{"compound": "intermetallic Y5Sc4In4", "space_group": "I4/m", "system": "(101) surface plane, 8.8 Å thick film", "method": "LDA", "density of states within about 0.2 eV of the Fermi energy [states/eV per atom]": 1.609}
{"compound": "SrIrBN", "space_group": "P4/nmm", "system": "(100) surface, 16.9 Å film", "method": "rMS-RPBEl", "density of states within about 0.2 eV of the Fermi energy [states/eV per atom]": 0.478}